{"compound": "InGaZnO₄ in a low-density amorphous state at 5.24 g/cm³", "system": "O atom (bonded to 1 In, 1 Ga and 1 Zn; 3.51 Å from the defect) at interstitial H (charge +1; as a hydroxyl; nearest metals Zn at 2.4 Å, In at 2.6 Å, In at 2.9 Å, In at 3.1 Å and Ga at 3.2 Å)", "method": "HSE06 on r2SCAN geometries", "remark": "such values missed their lab check; a learned potential made the glass", "¹⁷O quadrupolar coupling constant C_Q [MHz]": 5.76}